First-principles data

chalcopyrite CuInS2 (I-42d), temperature: 300 | Boltzmann equation in r2SCAN | isotropic average of the lattice thermal conductivity at 300 K at the r2SCAN level 9.19 W m-1 K-1 | lowest principal lattice thermal conductivity at 300 K from the phonon Boltzmann equation with r2SCAN force constants 8.97 W m-1 K-1 | ratio of largest to smallest principal lattice thermal conductivity at 300 K from the phonon Boltzmann equation at the r²SCAN level 1.08 | average relative linewidth ⟨Γ/ω⟩ at 300 K from the r2SCAN phonon Boltzmann equation 1.83 % | Wigner coherence term as a fraction of the total lattice thermal conductivity at 300 K (r2SCAN, Boltzmann transport) 1.48 %; vs observed: thermal conductivity = 0.037 W/(cm K), or 3.7 W/(m K) (chalcopyrite)
trigonal ZnBaOTe (P3m1), temperature: 300 | Boltzmann equation in r2SCAN | isotropic average of the lattice thermal conductivity at 300 K at the r2SCAN level 3.42 W m-1 K-1 | lowest principal lattice thermal conductivity at 300 K from the phonon Boltzmann equation with r2SCAN force constants 2.42 W m-1 K-1 | ratio of largest to smallest principal lattice thermal conductivity at 300 K from the phonon Boltzmann equation at the r²SCAN level 1.62 | average relative linewidth ⟨Γ/ω⟩ at 300 K from the r2SCAN phonon Boltzmann equation 2.30 % | Wigner coherence term as a fraction of the total lattice thermal conductivity at 300 K (r2SCAN, Boltzmann transport) 2.33 %
MgMnTe2 (I-42d), temperature: 300 | Boltzmann equation in r2SCAN (remark: without scattering by spins) | isotropic average of the lattice thermal conductivity at 300 K at the r2SCAN level 12.17 W m-1 K-1 | lowest principal lattice thermal conductivity at 300 K from the phonon Boltzmann equation with r2SCAN force constants 11.89 W m-1 K-1 | ratio of largest to smallest principal lattice thermal conductivity at 300 K from the phonon Boltzmann equation at the r²SCAN level 1.04
trigonal AlZnON (P3m1), temperature: 300 | Boltzmann equation in r2SCAN | isotropic average of the lattice thermal conductivity at 300 K at the r2SCAN level 58.1 W m-1 K-1 | lowest principal lattice thermal conductivity at 300 K from the phonon Boltzmann equation with r2SCAN force constants 45.79 W m-1 K-1 | ratio of largest to smallest principal lattice thermal conductivity at 300 K from the phonon Boltzmann equation at the r²SCAN level 1.40 | average relative linewidth ⟨Γ/ω⟩ at 300 K from the r2SCAN phonon Boltzmann equation 0.55 % | Wigner coherence term as a fraction of the total lattice thermal conductivity at 300 K (r2SCAN, Boltzmann transport) 0.11 %